Computed values

| Crystal | Symmetry | System | Functional | Remark | Electron affinity (EA) [eV] |
|---|---|---|---|---|---|
| Pb5SSe2Te2 | I4mm | (110) surface, 8.8 Å film | HSE | - | 3.54 |
| Mg₂Cd₃Te₅ | Imm2, no. 44 | (1 0 0) face, thickness t = 9.2 Å | WC | - | 3.48 |
| MgSn₃O₄ | - | two-dimensional crystal | LAK | - | 2.84 |
| WMoS₃Se | - | neutral vacancy on the selenium sublattice (VSe) in a sheet, 36 atoms/cell | GGA-PBEsol | doubtful | 4.70 |
| BiIn3Te6 | - | sheet | HSE | - | 4.22 |
| Cd2HgSSe2 | I-4m2 | (100) surface, 4.3 Å film | PBEsol+D3 | - | 3.85 |
| Rb₂MgHF₃ | - | (100) slab, ~10 Å thick ({100} of the parent tetragonal lattice), outermost Rb replaced by Tl | GGA-PBEsol | - | 2.77 |
| Ba₅P₄ | Cmce, no. 64 | (0 0 1) face, thickness t = 12.5 Å | GGA-PBEsol | - | 1.33 |
| NaLiO₂ | P6₃/mmc, no. 194 | (112̄0) face, thickness t = 8.2 Å | WC | - | 1.78 |
| LaH₂Cl | - | neutral vacancy on the chlorine sublattice (VCl) in a sheet, 72 atoms/cell | r²SCAN | doubtful | 3.77 |
| Ca2PdH4 | I4/mmm | (100) surface, 3.5 Å film | vdW-DF-cx | - | 2.91 |
| BaVSn₂F₈ | P1̄, no. 2 | (0 1 0) face, thickness t = 5.5 Å | HSE | - | 1.86 |
| K₃InBr₄ | I4/mmm, no. 139 | (1 0 0) face, thickness t = 6.5 Å | HSE | - | 1.31 |
| Sn₃Ge₂S₂Se₈ | Cm, no. 8 | two-dimensional crystal, 1L | DFT-LDA | doubtful | 5.72 |
| Ca2SF2 | P-3m1 | (11-20) surface, 9.7 Å film | HSE | - | 1.29 |
| AgBr₃ | R3̄m, no. 166 | (112̄0) face, thickness t = 8.4 Å | SCAN+rVV10 | - | 5.45 |
| Cs₂CaClI₃ | Immm, no. 71 | (0 1 0) face, thickness t = 12.1 Å | GGA-PBEsol | - | 1.66 |
| germania (GeO₂) | - | (001) slab, ≈10-Å-thick layer | r²SCAN | - | 5.43 |
| Ga₂Al₃AsSb₄ | Cm, no. 8 | (0 1 0) face, thickness t = 6.4 Å | r²SCAN+D3(BJ)-ATM | - | 4.76 |
| 4H-lead(II) iodide | - | two-dimensional crystal, 1L | r²SCAN+rVV10 | - | 3.72 |
| TbHO2 | P21/m | (010) surface, 7.3 Å film | GGA-PBEsol | - | 2.42 |
| MgAgP | F-43m | (110) surface, 10.7 Å film | HSE | - | 3.78 |
| In₂TeSe | Cm, no. 8 | two-dimensional crystal, 2-layer stack | HISS | doubtful | 3.82 |
| Cs₂PbSn₂Te₄ | C2/m, no. 12 | (0 1 0) face, thickness t = 4.4 Å | HSE03 | - | 3.51 |